| formula | space group | system | theory | result | expt. |
|---|---|---|---|---|---|
| CTe2 | P42/mnm | - | r2SCAN+rVV10 | crystal density 4.143 g/cm³; average nearest-neighbour interatomic distance 1.905 Å; a-axis lattice constant 6.842 Å; cell parameter along the c axis 4.577 Å; average Te-site bond length (first coordination sphere) 1.905 Å | - |
| ordered Ga<sub>0.2</sub>Al<sub>0.8</sub>Sb<sub>0.4</sub>As<sub>0.6</sub> | I-4m2, tetragonal | - | hybrid DFT (HSE06) | crystal density 4.250 g/cm³; average nearest-neighbour interatomic distance 2.527 Å; a-axis lattice constant 4.156 Å; cell parameter along the c axis 29.22 Å; avg. NN distance at the Sb site (4 neighbors) 2.619 Å | - |
| Nb<sub>3</sub>TiSi<sub>2</sub>Sn<sub>2</sub> | P3m1, trigonal | - | DFT (r2SCAN) | crystal density 6.758 g/cm³; average nearest-neighbour interatomic distance 2.591 Å; a-axis lattice constant 3.635 Å; cell parameter along the c axis 13.32 Å; avg. NN distance at the Si site (6 neighbors) 2.501 Å | - |
| SnZnSe<sub>2</sub> | P3m1, trigonal | - | rev-vdW-DF2 | crystal density 5.085 g/cm³; average nearest-neighbour interatomic distance 2.577 Å; a-axis lattice constant 4.029 Å; cell parameter along the c axis 15.89 Å; avg. NN distance at the Se site (3 neighbors) 2.577 Å | - |
| ordered SnSe<sub>0.5</sub>Te<sub>0.5</sub> | P4/mmm, tetragonal | - | DFT (r2SCAN) | crystal density 6.160 g/cm³; average nearest-neighbour interatomic distance 3.104 Å; a-axis lattice constant 4.389 Å; cell parameter along the c axis 6.213 Å; avg. NN distance at the Sn site (6 neighbors) 3.105 Å | - |
| MgLi<sub>2</sub>SnSe<sub>4</sub> | I-4, tetragonal | - | DFT (r2SCAN) | crystal density 3.799 g/cm³; average nearest-neighbour interatomic distance 2.550 Å; a-axis lattice constant 5.982 Å; cell parameter along the c axis 11.55 Å; avg. NN distance at the Li site (4 neighbors) 2.566 Å | MgLi2SnSe4 (orthorhombic): density 3.867 g/cm³ (calculated from X-ray cell) |
| CsGaCdCl<sub>6</sub> | P312, trigonal | - | hybrid DFT (HSE06) | crystal density 2.994 g/cm³; average nearest-neighbour interatomic distance 2.536 Å; a-axis lattice constant 6.597 Å; cell parameter along the c axis 7.765 Å; avg. NN distance at the Ga site (6 neighbors) 2.384 Å | - |
| Sr<sub>2</sub>Ca<sub>2</sub>Sb<sub>2</sub>Se | I4/mmm, tetragonal | - | hybrid DFT (HSE06) | crystal density 3.929 g/cm³; average nearest-neighbour interatomic distance 2.964 Å; a-axis lattice constant 5.324 Å; cell parameter along the c axis 17.23 Å; avg. NN distance at the Se site (4 neighbors) 2.662 Å | - |
| Pb3HgS4 | P1 | - | DFT (r2SCAN) | crystal density 7.460 g/cm³; average nearest-neighbour interatomic distance 2.660 Å; a-axis lattice constant 7.345 Å; length of lattice vector b 8.194 Å; cell parameter along the c axis 8.428 Å; average S-site bond length (first coordination sphere) 2.950 Å | - |
| HfV<sub>2</sub>N | P4/nmm, tetragonal | - | DFT-PBEsol | crystal density 9.773 g/cm³; average nearest-neighbour interatomic distance 2.190 Å; a-axis lattice constant 3.150 Å; cell parameter along the c axis 10.08 Å; average V-site bond length (first coordination sphere) 2.543 Å | - |
| RuFeZn<sub>4</sub> | Pmmm, orthorhombic | - | DFT-PBEsol | crystal density 8.918 g/cm³; average nearest-neighbour interatomic distance 2.593 Å; a-axis lattice constant 2.602 Å; length of lattice vector b 3.717 Å; cell parameter along the c axis 8.057 Å; avg. NN distance at the Zn site (12 neighbors) 2.640 Å | - |
| O1-NiO<sub>2</sub> | P-3m1, trigonal | initial structure: C2/m | r2SCAN+rVV10 | crystal density 5.237 g/cm³; average nearest-neighbour interatomic distance 1.861 Å; a-axis lattice constant 2.779 Å; cell parameter along the c axis 4.299 Å; minimum distance from Ni to any other atom 1.861 Å | - |